Computed values

r2SCAN+rVV10 predicts that C$_{6}$H$_{14}$N$_{8}$O$_{4}$ (P2$_{1}$/c) has an electron effective mass of 3.80 m_0.
r2SCAN+rVV10 gives K$_{3}$PuP$_{2}$S$_{8}$ (P2$_{1}$/c) a hole effective mass along the a axis of 6.9 m_0.
r2SCAN+U gives LiSr$_{4}$Mo$_{3}$O$_{12}$ (Im$\bar{3}$m) a total magnetic moment per atom of 0.1 μ_B/atom.
r2SCAN+rVV10 gives C26H18N8O6 (P-1) an electron effective mass of 7.60 m_0.
r2SCAN predicts that Y$_{2}$HfSe$_{5}$ (Pnma) has a mean atoms-in-molecules (AIM) charge on Y of 1.96 e, a mean atoms-in-molecules (AIM) charge on Hf of 2.09 e and a mean atoms-in-molecules (AIM) charge on Se of -1.20 e.
r2SCAN+U predicts that Li$_{3}$Cr$_{3}$TiO$_{8}$ (R$\bar{3}$m) has a hole effective mass in the ab plane of 3.2 m_0 and an effective hole mass along the crystallographic c axis of 4.5 m_0.
r2SCAN gives NiAs-type IrSb an optical reflectivity R at 450 nm of 44 %, an optical reflectivity R at 550 nm of 50 %, an optical reflectivity R at 633 nm of 54 % and an optical reflectivity R at 650 nm of 56 %.
r2SCAN gives TiMnRhAl (I$\bar{4}$m2) an E$_{form}$ of -0.7 eV/atom.
r2SCAN+rVV10 predicts that RbHgPuTe$_{3}$ (P2$_{1}$/m) has an atomic volume of 37 Å³/atom.
r2SCAN predicts that RbNa(O2)2 (P-1) has a ΔE$_{hull}$ of 37 meV/atom, a cohesive energy (E$_{coh}$) of 3.06 eV/atom and a mass per unit volume of 2.82 g/cm³.
r2SCAN+rVV10 predicts that C$_{6}$H$_{15}$AgF$_{6}$N$_{3}$P (P$\bar{1}$) has a band gap pressure coefficient of 35.2 meV/GPa, a theoretical band gap volume deformation potential of -0.65 eV, a theoretical direct band gap deformation potential ∂E$_{g}$,dir/∂ln V of -0.65 eV and a hydrostatic bulk modulus of 18.4 GPa.
r2SCAN gives VRh5Zn4 (P4/mmm) a compression modulus of 204 GPa.